aqueous cleavage of the Si-N bond of SiF3-N(SiH3)2 (a cluster model of silicon nitride) by HO2⁻ (keeping its O-O bond), microsolvated by 3 extra waters, 1 mol/L etchant, associative route by LC-ωPBE-D3(BJ)/SMD//B3LYP-D4 (remark: this method missed its lab check) => Gibbs energy of the fourth transition state relative to the separated reactants (Si-N breaks, 25 °C) -44.5 kJ/mol, Gibbs energy of the product complex relative to the separated reactants (25 °C) -79.0 kJ/mol
silicon nitride wet-etch step in which two HF molecules cleave the Si-N bond of the model cluster Si(NH$_{2}$)$_{3}$-NHSiH$_{3}$ in water, extra explicit H2O: 3, etchant: 1 mol/L, preassociated, mechanism: associative by PBE0-D3(BJ)/SMD//B3LYP-D4 (remark: this method missed its lab check; in ωB97M-V/SMD it lies below a neighboring minimum, so is no barrier from that side) => Gibbs energy of the fourth transition state relative to the separated reactants (H transfer, 25 °C) -62.1 kJ/mol
the aqueous cleavage of the Si-N bond of Si(NH2)3-NHSiH3 (a cluster model of silicon nitride) by acetic acid, 3 further explicit waters, etchant at 1 mol/L, associative path by LC-ωPBE-D3(BJ)/SMD//B3LYP-D4 (remark: this method missed its lab check; in ωB97M-V/SMD it lies below a neighboring minimum, so is no barrier from that side) => Gibbs energy of the fourth transition state relative to the separated reactants (H transfer, 25 °C) 15.1 kJ/mol, Gibbs energy of the fifth transition state relative to the separated reactants (H transfer, 25 °C) 19.1 kJ/mol
reaction in water in which HO$_{2}$⁻ retains its O–O bond while cleaving the Zr–O bond of a Zr(OH)$_{3}$-OZr(OH)$_{3}$ cluster used to model ZrO$_{2}$, 3 additional explicit water molecules, 1 M etchant, pathway in which the metal first binds the incoming group by LC-ωPBE-D3(BJ)/SMD//B3LYP-D4 (remark: this method missed its lab check; includes the metal's uptake of water; the metal may hold too few waters; forms with a further bridge, which can be much lower, were left out) => Gibbs energy of the fourth transition state relative to the separated reactants (2 H transfers, 25 °C) -87.2 kJ/mol, Gibbs energy of the fourth intermediate relative to the separated reactants (with the bond whole and a new group other than water on the metal, 25 °C) -127.8 kJ/mol, Gibbs energy of the fifth transition state relative to the separated reactants (Zr-O breaks, 25 °C) -75.5 kJ/mol, Gibbs energy of the product complex relative to the separated reactants (25 °C) -79.5 kJ/mol
acid hydrolysis of the Si–N bond in the silicon nitride cluster model Si(NH$_{2}$)(OH)$_{2}$-N(SiH$_{3}$)$_{2}$ by H$_{3}$O⁺ in aqueous solution, microsolvated by 3 extra waters, 1 mol/L etchant, associative route by PBE0-D3(BJ)/SMD//B3LYP-D4 (remark: this method missed its lab check) => Gibbs energy of the fourth transition state relative to the separated reactants (Si-N breaks, 25 °C) -0.4 kJ/mol, Gibbs energy of the product complex relative to the separated reactants (25 °C) -31.7 kJ/mol
OH⁻-induced splitting of Si(OH)$_{3}$-NHCH$_{3}$ (SiCN model cluster) at its Si–N bond under aqueous conditions, microsolvated by 3 extra waters, 1 mol/L etchant, associative route by r2SCAN-D4/SMD//B3LYP-D4 (remark: this method missed its lab check) => Gibbs energy of the fourth transition state relative to the separated reactants (Si-N breaks, 25 °C) -15.2 kJ/mol, Gibbs energy of the product complex relative to the separated reactants (25 °C) -66.3 kJ/mol
aqueous Si–O cleavage in a borosilicate glass model (cluster SiF$_{3}$-OB(OH)$_{3}$⁻, etchant HF), microsolvated by 3 extra waters, 1 mol/L etchant, associative route by r2SCAN-D4/SMD//B3LYP-D4 (remark: this method missed its lab check; in ωB97M-V/SMD it lies below a neighboring minimum, so is no barrier from that side) => Gibbs energy of the fourth transition state relative to the separated reactants (H transfer, 25 °C) -28.6 kJ/mol
HF$_{2}$⁻-induced splitting of GeCl$_{3}$-OGeH$_{3}$ (GeO$_{2}$ model cluster) at its Ge–O bond under aqueous conditions, microsolvated by 3 extra waters, 1 mol/L etchant, associative route by ωB97M-V/SMD//B3LYP-D4 (remark: this method missed its lab check) => Gibbs energy of the fourth transition state relative to the separated reactants (Ge-O breaks, 25 °C) 21.1 kJ/mol, Gibbs energy of the product complex relative to the separated reactants (25 °C) -24.9 kJ/mol
aqueous Si-N bond scission in Si(OH)$_{3}$-NHSiF$_{3}$ (a cluster representing silicon nitride) by HF in the presence of H$_{3}$O⁺, extra explicit H2O: 3, etchant: 1 mol/L, preassociated, mechanism: associative by ωB97M-V/SMD//B3LYP-D4 (remark: this method missed its lab check) => Gibbs energy of the fourth transition state relative to the separated reactants (Si-N breaks and H transfer, 25 °C) 19.1 kJ/mol, Gibbs energy of the product complex relative to the separated reactants (25 °C) -25.8 kJ/mol
hydrolytic scission by liquid water of the silicon–nitrogen bond in SiH(NH$_{2}$)$_{2}$-NHSiH$_{3}$ (a cluster representing hydrogen-rich nitride or polysilazane), +3 explicit H2O, pure H2O, associative by LC-ωPBE-D3(BJ)/SMD//B3LYP-D4 (remark: this method missed its lab check) => Gibbs energy of the fourth transition state relative to the separated reactants (Si-N breaks, 25 °C) 12.0 kJ/mol, Gibbs energy of the product complex relative to the separated reactants (25 °C) -47.6 kJ/mol
aqueous-phase, H$_{2}$PO$_{4}$⁻-mediated Si–N hydrolysis of the SiN_x cluster model Si(NH$_{2}$)$_{2}$(OH)-NHSiH$_{3}$, microsolvated by 3 extra waters, 1 mol/L etchant, associative route by r2SCAN-D4/SMD//B3LYP-D4 (remark: this method missed its lab check; in ωB97M-V/SMD it lies below a neighboring minimum, so is no barrier from that side) => Gibbs energy of the fourth transition state relative to the separated reactants (H transfer, 25 °C) -30.6 kJ/mol
Si–Si bond breaking by F⁻ attack on SiH$_{2}$(SiH$_{3}$)-SiH$_{3}$ in water (cluster model for Si), 1 further explicit water, etchant at 1 mol/L, associative path by ωB97M-V/SMD//B3LYP-D4 (remark: this method missed its lab check; with so few waters the separated reactants lie too high, so the etchant seems too reactive) => Gibbs energy of the fourth transition state relative to the separated reactants (H transfer, 25 °C) 52.1 kJ/mol, Gibbs energy of the product complex relative to the separated reactants (25 °C) -63.2 kJ/mol
H$_{2}$O$_{2}$-induced oxidation in water of the Ge–Sn linkage in a GeF$_{3}$–SnH$_{3}$ cluster representing GeSn, stepwise oxidation mechanism, 3 additional explicit waters, etchant concentration 1 mol/L by LC-ωPBE-D3(BJ)/SMD//B3LYP-D4 (remark: this method missed its lab check) => Gibbs energy of the fourth transition state relative to the separated reactants (Sn-O forms and Sn-O breaks, 25 °C) 80.3 kJ/mol, Gibbs energy of the fourth intermediate relative to the separated reactants (with the bond broken and nothing in its place, 25 °C) 54.7 kJ/mol, Gibbs energy of the fifth transition state relative to the separated reactants (Ge-O forms and O-O breaks, 25 °C) 127.1 kJ/mol, Gibbs energy of the product complex relative to the separated reactants (25 °C) -362.1 kJ/mol
HF-mediated Si–O bond breaking with H$_{3}$O⁺ participation in the oxidized-SiGe model compound SiF$_{3}$-OGe(OH)$_{3}$ in water, extra explicit H2O: 3, etchant: 1 mol/L, preassociated, mechanism: associative by PBE0-D3(BJ)/SMD//B3LYP-D4 (remark: this method missed its lab check) => Gibbs energy of the fourth transition state relative to the separated reactants (Si-O breaks, 25 °C) 34.0 kJ/mol, Gibbs energy of the product complex relative to the separated reactants (25 °C) 20.9 kJ/mol
the aqueous cleavage of the Si-O bond of SiF2-O in the ring SiF2O(SiH2O)3 (a cluster model of SiO2) by F⁻, 3 further explicit waters, etchant at 1 mol/L, associative path by LC-ωPBE-D3(BJ)/SMD//B3LYP-D4 (remark: this method missed its lab check) => Gibbs energy of the fourth transition state relative to the separated reactants (Si-O breaks, 25 °C) 29.5 kJ/mol, Gibbs energy of the product complex relative to the separated reactants (25 °C) -1.0 kJ/mol
HF-promoted Si–N hydrolysis of the silicon nitride model cluster Si(NH$_{2}$)$_{2}$(OH)-NHSiH$_{3}$ in water, microsolvated by 3 extra waters, 1 mol/L etchant, associative route by ωB97M-V/SMD//B3LYP-D4 (remark: this method missed its lab check) => Gibbs energy of the fourth transition state relative to the separated reactants (Si-N breaks, 25 °C) -8.8 kJ/mol, Gibbs energy of the product complex relative to the separated reactants (25 °C) -76.3 kJ/mol
aqueous-phase reaction of HF$_{2}$⁻ with SiH$_{2}$(OH)-Si(OH)$_{3}$ (Si cluster model) that breaks the Si-Si bond, microsolvated by 3 extra waters, 1 mol/L etchant, associative route by ωB97M-V/SMD//B3LYP-D4 (remark: this method missed its lab check; in ωB97M-V/SMD it lies below a neighboring minimum, so is no barrier from that side) => Gibbs energy of the fourth transition state relative to the separated reactants (H transfer, 25 °C) 49.3 kJ/mol
the aqueous cleavage of the Ge-Ge bond of GeHF2-GeH3 (a cluster model of germanium) by F⁻, 3 further explicit waters, etchant at 1 mol/L, associative path by r2SCAN-D4/SMD//B3LYP-D4 (remark: this method missed its lab check) => Gibbs energy of the fourth transition state relative to the separated reactants (H transfer, 25 °C) 94.0 kJ/mol, Gibbs energy of the product complex relative to the separated reactants (25 °C) -11.5 kJ/mol
the aqueous cleavage of the Si-O bond of Si(OH)F2-OSiH3 (a cluster model of SiO2) by F⁻ with NH4⁺, 3 further explicit waters, etchant at 1 mol/L, its parts already together, associative path by PBE0-D3(BJ)/SMD//B3LYP-D4 (remark: this method missed its lab check; the vibrations don't confirm a saddle) => Gibbs energy of the fourth transition state relative to the separated reactants (Si-O breaks, 25 °C) 42.8 kJ/mol
reaction in water of the HF$_{2}$⁻ anion with the silicon nitride model compound Si(NH$_{2}$)$_{2}$(OH)-N(SiH$_{3}$)$_{2}$ to break the Si–N bond, microsolvated by 3 extra waters, 1 mol/L etchant, associative route by LC-ωPBE-D3(BJ)/SMD//B3LYP-D4 (remark: this method missed its lab check) => Gibbs energy of the fourth transition state relative to the separated reactants (Si-N breaks, 25 °C) 46.2 kJ/mol, Gibbs energy of the product complex relative to the separated reactants (25 °C) -43.2 kJ/mol
OH⁻-induced splitting of GeF$_{3}$-SnH$_{3}$ (GeSn model cluster) at its Ge–Sn bond under aqueous conditions, microsolvated by 3 extra waters, 1 mol/L etchant, associative route by PBE0-D3(BJ)/SMD//B3LYP-D4 (remark: this method missed its lab check) => Gibbs energy of the fourth transition state relative to the separated reactants (H transfer, 25 °C) 47.6 kJ/mol, Gibbs energy of the product complex relative to the separated reactants (25 °C) -36.9 kJ/mol
water attack on the SiN_x model cluster Si(NH$_{2}$)(OH)$_{2}$-NH$_{2}$ in the aqueous phase with rupture of the Si–N bond, +3 explicit H2O, pure H2O, associative by LC-ωPBE-D3(BJ)/SMD//B3LYP-D4 (remark: this method missed its lab check) => Gibbs energy of the fourth transition state relative to the separated reactants (Si-N breaks, 25 °C) 3.4 kJ/mol, Gibbs energy of the product complex relative to the separated reactants (25 °C) -36.8 kJ/mol
H$_{3}$O⁺-mediated hydrolysis of the Si–N bond of the SiO_xN_y model cluster Si(OSiH$_{3}$)$_{2}$(NH$_{2}$)-NHSiH$_{3}$ in water, microsolvated by 3 extra waters, 1 mol/L etchant, associative route by r2SCAN-D4/SMD//B3LYP-D4 (remark: this method missed its lab check) => Gibbs energy of the fourth transition state relative to the separated reactants (Si-N breaks, 25 °C) -13.1 kJ/mol, Gibbs energy of the product complex relative to the separated reactants (25 °C) -53.0 kJ/mol
aqueous-phase, H$_{2}$PO$_{4}$⁻-mediated Si–N hydrolysis of the SiN_x cluster model Si(NH$_{2}$)$_{3}$-N(SiH$_{3}$)$_{2}$, microsolvated by 3 extra waters, 1 mol/L etchant, associative route by ωB97M-V/C-PCM//B3LYP-D4 (remark: this method missed its lab check) => Gibbs energy of the fourth transition state relative to the separated reactants (Si-N breaks, 25 °C) 38.6 kJ/mol, Gibbs energy of the product complex relative to the separated reactants (25 °C) -41.0 kJ/mol
the aqueous cleavage of the Si-N bond of Si(NH2)2F-NH2 (a cluster model of silicon nitride) by acid hydrolysis with H3O⁺, 3 further explicit waters, etchant at 1 mol/L, associative path by LC-ωPBE-D3(BJ)/SMD//B3LYP-D4 (remark: this method missed its lab check; the vibrations don't confirm a saddle) => Gibbs energy of the fourth transition state relative to the separated reactants (Si-O forms, 25 °C) -41.4 kJ/mol
H$_{2}$O$_{2}$-induced oxidation in water of the In–P linkage in an In(OH)$_{2}$(H$_{2}$O)–PH$_{2}$ cluster representing InP, stepwise oxidation mechanism, 3 additional explicit waters, etchant concentration 1 mol/L by LC-ωPBE-D3(BJ)/SMD//B3LYP-D4 (remark: this method missed its lab check; includes the metal's uptake of water; the metal may hold too few waters) => Gibbs energy of the fourth transition state relative to the separated reactants (In-O forms, 25 °C) -315.6 kJ/mol, Gibbs energy of the fourth intermediate relative to the separated reactants (with the bond whole and a new group other than water on the metal after the oxidant has split, 25 °C) -340.2 kJ/mol, Gibbs energy of the fifth transition state relative to the separated reactants (2 H transfers, 25 °C) -305.3 kJ/mol, Gibbs energy of the fifth intermediate relative to the separated reactants (with the bond whole and a new group other than water on the metal after the oxidant has split, 25 °C) -313.0 kJ/mol, Gibbs energy of the sixth transition state relative to the separated reactants (In-P breaks, 25 °C) -280.7 kJ/mol, Gibbs energy of the product complex relative to the separated reactants (25 °C) -333.0 kJ/mol
HF$_{2}$⁻-induced splitting of TaO(OH)$_{2}$-OTaO(OH)$_{2}$ (Ta$_{2}$O$_{5}$ model cluster) at its Ta–O bond under aqueous conditions, 3 additional explicit water molecules, 1 M etchant, pathway in which the metal first binds the incoming group by PBE0-D3(BJ)/SMD//B3LYP-D4 (remark: this method missed its lab check; no saddle was found, so a constrained structure stands in for it; includes the metal's uptake of water; the metal may hold too few waters; forms with a further bridge, which can be much lower, were left out) => Gibbs energy of the fourth transition state relative to the separated reactants (Ta-O breaks, 25 °C) -59.0 kJ/mol
the aqueous cleavage of the Si-N bond of Si(NHSiH3)(OH)2-NHSiH3 (a cluster model of silicon nitride) by acid hydrolysis with H3O⁺, 3 further explicit waters, etchant at 1 mol/L, associative path by ωB97M-V/SMD//B3LYP-D4 (remark: this method missed its lab check; no saddle was found, so a constrained structure stands in for it) => Gibbs energy of the fourth transition state relative to the separated reactants (Si-N breaks, 25 °C) 11.8 kJ/mol
hydrolysis of the Si–N bond in the SiCN cluster model Si(CH$_{3}$)(NH$_{2}$)$_{2}$-NHSiH$_{3}$ by H2O in aqueous solution, +3 explicit H2O, pure H2O, associative by PBE0-D3(BJ)/SMD//B3LYP-D4 (remark: this method missed its lab check) => Gibbs energy of the fourth transition state relative to the separated reactants (Si-N breaks, 25 °C) 17.9 kJ/mol, Gibbs energy of the product complex relative to the separated reactants (25 °C) -36.8 kJ/mol
the aqueous cleavage of the Si-O bond of Si(OSiH3)2F-OSiH3 (a cluster model of SiO2) by water (helped by H2PO4⁻), 3 further explicit waters, etchant at 1 mol/L, associative path by ωB97M-V/C-PCM//B3LYP-D4 (remark: this method missed its lab check) => Gibbs energy of the fourth transition state relative to the separated reactants (Si-O breaks, 25 °C) 57.0 kJ/mol, Gibbs energy of the product complex relative to the separated reactants (25 °C) 34.6 kJ/mol
aqueous cleavage of the Si-O bond of Si(OH)3-OAs(OH)2 (a cluster model of arsenic-doped oxide) by HF with H3O⁺, extra explicit H2O: 3, etchant: 1 mol/L, preassociated, mechanism: associative by ωB97M-V/C-PCM//B3LYP-D4 (remark: this method missed its lab check) => Gibbs energy of the fourth transition state relative to the separated reactants (Si-O breaks, 25 °C) 17.4 kJ/mol, Gibbs energy of the product complex relative to the separated reactants (25 °C) -8.9 kJ/mol
aqueous cleavage of the Si-O bond of SiF2-O in the ring SiF2O(SiH2O)3 (a cluster model of SiO2) by HF2⁻, microsolvated by 3 extra waters, 1 mol/L etchant, associative route by ωB97M-V/SMD//B3LYP-D4 (remark: this method missed its lab check) => Gibbs energy of the fourth transition state relative to the separated reactants (Si-O breaks, 25 °C) -1.4 kJ/mol, Gibbs energy of the product complex relative to the separated reactants (25 °C) -19.1 kJ/mol